Calculated properties

TM run on Ga6La [P4/nbm] (remark: doubtful) finished: N(E) within ~0.4 eV of E_F = 0.157 states/eV per atom